GaAl4Sb5 (R3m), neutral Ga vacancy, 40-atom cell, from the pure elements / GGA-PBEsol / formation energy: 2.25 eV
TiMo5 (P4/mmm, no. 123) / GGA-PBE / density of states within about 0.4 eV of the Fermi level: 0.638 states/eV per atom